With DFT-PBEsol, we obtain for La6AsP3Se2 (C2) a formation energy of -1.78 eV/atom.

With PET-OMAD-S (machine-learned potential), we obtain for Sc2Pd3Sn2 (R3m) a formation energy of -0.91 eV/atom.

Calculations on A15 Nb<sub>3</sub>Au with BEEF-vdW yield a formation energy of -0.05 eV/atom.

Calculations on NaLiAgP (F-43m) with DFT (LDA) yield a formation energy of -0.35 eV/atom.

With optB86b-vdW, we obtain for orthorhombic HfNbMo (Imma) (remark: doubtful: it includes the strain energy of another functional's geometry) a formation energy of -0.09 eV/atom.

With SCAN+rVV10, we obtain for WHfO4 (Imm2) (remark: doubtful: it includes the strain energy of another functional's geometry) a formation energy of -2.48 eV/atom.

With DFT (LDA), we obtain for SrZrAg2Zn2 (P-3m1) a formation energy of -0.23 eV/atom.

Calculations on tetragonal Sr<sub>2</sub>Se<sub>3</sub> (I4<sub>1</sub>md) with SOGGA yield a formation energy of -1.51 eV/atom.